Computed values

r2SCAN meta-GGA run on W2C (space group P-31m, #162), vacancy-mediated migration of lanthanum, W-site substitutional–vacancy pair, vacancy also on the W site (remark: not checked against measurements) finished: solute–vacancy binding enthalpy at 0 K (positive when the pair is bound) = 2.51 eV
r2SCAN meta-GGA run on HfB2 (space group P6/mmm, #191), vacancy-mediated migration of molybdenum, Hf-site substitutional–vacancy pair, vacancy also on the Hf site (remark: not checked against measurements; may not be converged with the cell's size) finished: solute–vacancy binding enthalpy at 0 K (positive when the pair is bound) = 0.57 eV
RPBE on r2SCAN geometries run on TaC (space group Fm-3m, #225), vacancy-mediated migration of hafnium, Ta-site substitutional–vacancy pair, vacancy also on the Ta site (remark: not checked against measurements) finished: solute–vacancy binding enthalpy at 0 K (positive when the pair is bound) = -0.03 eV
r2SCAN meta-GGA run on Ru2Al3 (space group I4/mmm, #139), vacancy-mediated migration of calcium, Al-site substitutional–vacancy pair, vacancy also on the Al site (remark: not checked against measurements) finished: solute–vacancy binding enthalpy at 0 K (positive when the pair is bound) = 0.66 eV
PBEsol on r2SCAN geometries run on TaN (space group P-6m2, #187), vacancy-mediated migration of lithium, Ta-site substitutional–vacancy pair, vacancy also on the Ta site (remark: not checked against measurements; a structure wasn't relaxed in its final electronic state) finished: solute–vacancy binding enthalpy at 0 K (positive when the pair is bound) = 0.69 eV
RPBE on r2SCAN geometries run on Pd2Si (space group P-62m, #189), vacancy-mediated migration of osmium, Pd-site substitutional–vacancy pair, vacancy also on the Pd site (remark: not checked against measurements) finished: solute–vacancy binding enthalpy at 0 K (positive when the pair is bound) = 0.14 eV
optB86b-vdW on r2SCAN geometries run on OsAl (space group Pm-3m, #221), vacancy-mediated migration of platinum, Os-site substitutional–vacancy pair, vacancy also on the Os site (remark: not checked against measurements) finished: solute–vacancy binding enthalpy at 0 K (positive when the pair is bound) = 0.18 eV
r2SCAN meta-GGA run on RuSi (space group Pm-3m, #221), vacancy-mediated migration of tantalum, Ru-site substitutional–vacancy pair, vacancy also on the Ru site (remark: not checked against measurements) finished: solute–vacancy binding enthalpy at 0 K (positive when the pair is bound) = -0.06 eV
r2SCAN meta-GGA run on MoSi2 (space group I4/mmm, #139), vacancy-mediated migration of rhodium, from substitutional Rh on the Si sublattice plus an Si vacancy, the most stable pair having Rh on an Mo site (remark: not checked against measurements; may not be converged with the cell's size; the host rearranges differently round the pair and the lone vacancy) finished: solute–vacancy binding enthalpy at 0 K (positive when the pair is bound) = 1.08 eV
PBEsol on r2SCAN geometries run on Mo3Si (space group Pm-3n), Bi migration by the vacancy mechanism, on Mo's site, paired with a vacancy of Mo (remark: not checked against measurements) finished: solute–vacancy binding enthalpy at 0 K (positive when the pair is bound) = 2.24 eV
r2SCAN meta-GGA run on TiSi (space group Pnma, #62), vacancy-mediated migration of beryllium, Si-site substitution plus Si vacancy, b < c < a cell convention (remark: not checked against measurements) finished: solute–vacancy binding enthalpy at 0 K (positive when the pair is bound) = -0.06 eV
r2SCAN meta-GGA run on IrAl (space group Pm-3m, #221), vacancy-mediated migration of magnesium, Al-site substitutional–vacancy pair, vacancy also on the Al site (remark: not checked against measurements; the ideal crystal is unstable in this method) finished: solute–vacancy binding enthalpy at 0 K (positive when the pair is bound) = -0.15 eV
r2SCAN meta-GGA run on RuTi (space group Pm-3m, #221), vacancy-mediated migration of magnesium, Ti-site substitutional–vacancy pair, vacancy also on the Ti site (remark: not checked against measurements; may not be converged with the cell's size) finished: solute–vacancy binding enthalpy at 0 K (positive when the pair is bound) = -0.26 eV
r2SCAN meta-GGA run on NiSi2 (space group Fm-3m, #225), vacancy-mediated migration of lithium, Si-site substitutional–vacancy pair, vacancy also on the Si site (remark: not checked against measurements; may not be converged with the cell's size) finished: solute–vacancy binding enthalpy at 0 K (positive when the pair is bound) = -0.22 eV
r2SCAN meta-GGA run on AuAl2 (space group Fm-3m), Zn migration by the vacancy mechanism, on Al's site, paired with a vacancy of Al (remark: not checked against measurements) finished: solute–vacancy binding enthalpy at 0 K (positive when the pair is bound) = 0.05 eV
r2SCAN meta-GGA run on NbAl3 (space group I4/mmm, #139), vacancy-mediated migration of zinc, Al-site substitutional–vacancy pair, vacancy also on the Al site (remark: not checked against measurements) finished: solute–vacancy binding enthalpy at 0 K (positive when the pair is bound) = -0.07 eV
RPBE on r2SCAN geometries run on TiSi2 (space group Cmcm, #63), vacancy-mediated migration of potassium, Si-site substitution plus Si vacancy, a < c < b cell convention (remark: not checked against measurements) finished: solute–vacancy binding enthalpy at 0 K (positive when the pair is bound) = 1.57 eV
PBEsol on r2SCAN geometries run on TaB2 (space group P6/mmm, #191), vacancy-mediated migration of gallium, Ta-site substitutional–vacancy pair, vacancy also on the Ta site (remark: not checked against measurements) finished: solute–vacancy binding enthalpy at 0 K (positive when the pair is bound) = 0.19 eV
RPBE on r2SCAN geometries run on Mo2C (space group Pbcn, #60), vacancy-mediated migration of iridium, Mo-site substitution plus Mo vacancy, a < c < b cell convention (remark: not checked against measurements) finished: solute–vacancy binding enthalpy at 0 K (positive when the pair is bound) = 0.44 eV
RPBE on r2SCAN geometries run on ScAl (space group Pm-3m, #221), vacancy-mediated migration of rhenium, from substitutional Re on the Sc sublattice plus an Sc vacancy, the most stable pair having Re on an Al site (remark: not checked against measurements; the host rearranges differently round the pair and the lone vacancy) finished: solute–vacancy binding enthalpy at 0 K (positive when the pair is bound) = 0.83 eV
PBEsol on r2SCAN geometries run on RhAl (space group Pm-3m, #221), vacancy-mediated migration of calcium, Al-site substitutional–vacancy pair, vacancy also on the Al site (remark: not checked against measurements) finished: solute–vacancy binding enthalpy at 0 K (positive when the pair is bound) = -0.06 eV
RPBE on r2SCAN geometries run on PtAl2 (space group Fm-3m), Ga migration by the vacancy mechanism, on Al's site, paired with a vacancy of Al (remark: not checked against measurements) finished: solute–vacancy binding enthalpy at 0 K (positive when the pair is bound) = 0.08 eV
optB86b-vdW on r2SCAN geometries run on NbN (space group P-6m2, #187), vacancy-mediated migration of platinum, N-site substitutional–vacancy pair, vacancy also on the N site (remark: not checked against measurements) finished: solute–vacancy binding enthalpy at 0 K (positive when the pair is bound) = 0.78 eV
RPBE on r2SCAN geometries run on TiB2 (space group P6/mmm, #191), vacancy-mediated migration of indium, Ti-site substitutional–vacancy pair, vacancy also on the Ti site (remark: not checked against measurements; may not be converged with the cell's size) finished: solute–vacancy binding enthalpy at 0 K (positive when the pair is bound) = 0.24 eV
PBEsol on r2SCAN geometries run on Ti2AlC (space group P63/mmc, #194), vacancy-mediated migration of rhodium, Al-site substitutional–vacancy pair, vacancy also on the Al site (remark: not checked against measurements) finished: solute–vacancy binding enthalpy at 0 K (positive when the pair is bound) = 0.28 eV
RPBE on r2SCAN geometries run on Mo3Al (space group Pm-3n, #223), vacancy-mediated migration of nickel, Mo-site substitutional–vacancy pair, vacancy also on the Mo site (remark: not checked against measurements) finished: solute–vacancy binding enthalpy at 0 K (positive when the pair is bound) = 0.51 eV